DFT results

bilayer of a-Al₂O₃ on top of a-SiO₂, O atom (bonded to 3 Al at 1.71 to 1.84 Å; 2.3 Å from the defect's centre; 2.8 Å into the amorphous Al2O3 from the interface) at an O vacancy (charge +2; 2.6 Å into the amorphous Al2O3 from the interface) in a stack / HSE06 (remark: one small model of the interface) / ground-state intrinsic atomic orbital charge q_IAO of O -0.87 e
amorphous Al2O3 on amorphous InGaZn4O7, O atom (bonded to 1 Ga at 1.89 Å and 3 Zn at 1.91 to 2.08 Å; 2.9 Å from the defect's centre; 3.8 Å into the amorphous InGaZn4O7 from the interface) at an O vacancy (charge 0; 1.0 Å into the amorphous InGaZn4O7 from the interface) in a stack / HSE06 (remark: one small model of the interface; includes a wider rearrangement of the stack; atoms move off their sites) / ground-state intrinsic atomic orbital charge q_IAO of O -1.16 e
HfO₂/SiO₂/(110) Si heterostructure, O atom (bonded to 4 Hf at 2.04 to 2.78 Å; 2.6 Å from the defect's centre; 1.0 Å into the amorphous HfO2 from the SiO2/HfO2 interface nearest the channel's upper face) at an O vacancy (charge +1; spin moment 1 μB; 1.5 Å into the amorphous HfO2 from the SiO2/HfO2 interface nearest the channel's upper face) in a stack / HSE06 (remark: one small model of the interface) / ground-state intrinsic atomic orbital charge q_IAO of O -0.78 e
bilayer of a-Al₂O₃ on top of a-InGaZnO₄, O atom (bonded to 1 H at 0.96 Å, 1 Zn at 2.20 Å and 1 In at 2.21 Å; bonded to the added H; 4.7 Å into the amorphous InGaZnO4 from the interface) at a Ga vacancy with added 2 H (charge -1; 2.3 Å into the amorphous InGaZnO4 from the interface) in a stack / HSE06 (remark: one small model of the interface; includes a wider rearrangement of the stack; an unsure alignment; the passivant doesn't stay bonded at the defect) / ground-state intrinsic atomic orbital charge q_IAO of O -0.85 e